1. amorphous Al₂O₃ (7.2 F nm⁻²), reaction Al(CH3)2* + F* + CH4(g) → Al(CH3)3* + HF(g) at a top Al atom (originally bonded to 2 O and 2 F), periodic surface cell, 1.11 nm² in area: HSE06-D3(BJ)//r²SCAN+rVV10 (remark: not checked against measurements; a state may be metastable; one patch of a glass that a learned potential made; the surface is metastable, as it has a lower form) reaction energy of ligand uptake 3.23 eV